{"compound": "α-Al2O3", "space_group": "R-3c", "system": "Tc on Al's site, charge +1, spin 3/2, about C3 symmetry, nucleus: O with 3 Al at 1.86 to 2.01 Å and 1 Tc at 1.96 Å, 1.96 Å from the atom with the most spin, mean of 3 alike", "method": "r2SCAN on HSE06 geometries", "remark": "in a test radical the isotropic part was over 25% off the all-electron value", "isotropic hyperfine interaction with the oxygen-17 nucleus [MHz]": -5.32, "A_dip(¹⁷O) (A∥ = A_iso + 2A_dip) [MHz]": 3.13}
{"compound": "monoclinic hafnia", "space_group": "P2_1/c, No. 14", "system": "pair made of Hf-site Sn and Hf-site Sn, charge +1, spin 1/2, about C1 symmetry, nucleus: O with 2 Sn at 2.05 to 2.10 Å and 1 Hf at 2.10 Å, 2.7 Å from the atom with the most spin", "method": "r2SCAN on HSE06 geometries", "remark": "in a test radical the isotropic part was over 25% off the all-electron value", "isotropic hyperfine interaction with the oxygen-17 nucleus [MHz]": -9.13, "A_dip(¹⁷O) (A∥ = A_iso + 2A_dip) [MHz]": -12.3}
{"compound": "m-zirconium dioxide", "system": "pair made of Zr-site Ta and O-site Cl, charge +1, spin 1/2, on the O site with 3 Zr at a mean 2.09 Å, about C1 symmetry, nucleus: O with 1 Ta at 2.03 Å and 3 Zr at 2.17 to 2.30 Å, 2.03 Å from the atom with the most spin", "method": "HSE06", "isotropic hyperfine interaction with the oxygen-17 nucleus [MHz]": -1.01, "A_dip(¹⁷O) (A∥ = A_iso + 2A_dip) [MHz]": -8.62, "¹⁷O quadrupole coupling constant [MHz]": -1.01, "η": 0.81, "local spin population from Voronoi analysis [electrons]": 0.067, "p-orbital spin population in the atom's PAW sphere [electrons]": 0.025}
{"compound": "cubic Y2O3", "space_group": "Ia-3", "system": "Al on Y's site, charge -1, spin 1/2, on the Y site with 6 O at a mean 2.28 Å, about C1 symmetry, nucleus: O with 4 Y at 2.22 to 2.31 Å, 4.2 Å from the atom with the most spin", "method": "PBEsol on HSE06 geometries", "isotropic hyperfine interaction with the oxygen-17 nucleus [MHz]": -15.9, "A_dip(¹⁷O) (A∥ = A_iso + 2A_dip) [MHz]": -2.94, "¹⁷O quadrupole coupling constant [MHz]": -0.96, "local spin population from Voronoi analysis [electrons]": 0.060}
{"compound": "monoclinic gallium(III) oxide", "system": "pair made of Ga-site Ca and O-site C, charge 0, spin 1/2, on the O site with 3 Ga at a mean 1.91 Å and the Ga site with 6 O at a mean 2.00 Å, about C1 symmetry, nucleus: O with 3 Ga at 1.84 to 1.91 Å, 2.93 Å from the atom with the most spin", "method": "PBEsol on HSE06 geometries", "isotropic hyperfine interaction with the oxygen-17 nucleus [MHz]": -22.6, "A_dip(¹⁷O) (A∥ = A_iso + 2A_dip) [MHz]": -4.69, "¹⁷O quadrupole coupling constant [MHz]": 6.51, "local spin population from Voronoi analysis [electrons]": 0.030}
{"compound": "periclase (magnesium oxide)", "system": "pair made of a Mg monovacancy and Mg-site Ti, charge -1, spin 1/2, about Cs symmetry, nucleus: O with 1 Ti at 2.00 Å and 4 Mg at 2.00 to 2.11 Å, 2.0 Å from the atom with the most spin", "method": "DD-PBE0 on HSE06 geometries", "isotropic hyperfine interaction with the oxygen-17 nucleus [MHz]": 1.93, "A_dip(¹⁷O) (A∥ = A_iso + 2A_dip) [MHz]": -3.80, "¹⁷O quadrupole coupling constant [MHz]": 1.28, "local spin population from Voronoi analysis [electrons]": 0.021}
{"compound": "ordered Hf0.5Zr0.5O2", "space_group": "Pc, No. 7", "system": "pair made of Hf-site Ti and O-site C, polar orthorhombic phase, Hf and Zr in alternate (001) planes, charge -1, spin 1/2, on the O site with 2 Hf and 1 Zr at a mean 2.11 Å, about C1 symmetry, nucleus: O with 2 Hf at 2.04 to 2.15 Å and 1 Zr at 2.15 Å, 2.72 Å from the atom with the most spin", "method": "DD-PBE0 on HSE06 geometries", "remark": "this charge is never the stable one", "isotropic hyperfine interaction with the oxygen-17 nucleus [MHz]": -17.3, "A_dip(¹⁷O) (A∥ = A_iso + 2A_dip) [MHz]": -6.43, "¹⁷O quadrupole coupling constant [MHz]": 1.60, "local spin population from Voronoi analysis [electrons]": 0.042}